{"compound": "Mo3Cr4", "space_group": "I4/mmm, tetragonal", "system": "(1 1 0) surface plane, 4.2 Å thick", "method": "PET-OMat-S (machine-learned potential)", "surface energy γ [J/m2]": 2.71}
{"compound": "Ta3Mo8", "space_group": "C2/m, monoclinic", "system": "(0 0 1) surface plane, 11.9 Å thick", "method": "EAM (force field)", "surface energy γ [J/m2]": 2.78}
{"compound": "Ti6TaIn5", "space_group": "Cmmm", "system": "(010) surface, 19.7 Å film", "method": "DFT-r2SCAN", "surface energy γ [J/m2]": 1.33}
{"compound": "SrMgAl4", "space_group": "P6/mmm, hexagonal", "system": "(10-10) surface plane, 4.0 Å thick", "method": "DFT-r2SCAN", "surface energy γ [J/m2]": 0.99}